DFT results

Formula, Space group, Case, Functional, Quadrupole coupling eQVzz/h of ⁶⁹Ga [MHz], Net spin on the atom (in its Voronoi cell) [electrons]
wurtzite GaN, P6₃mc, "Sc-vacancy pair (Sc_{Ga}–V_{Ga}), charge -2, spin 1/2, about C1 symmetry, nucleus: Ga with 4 N at 1.95 Å, 3.49 Å from the atom with the most spin", PBEsol on HSE06 geometries, 1.99, -0.001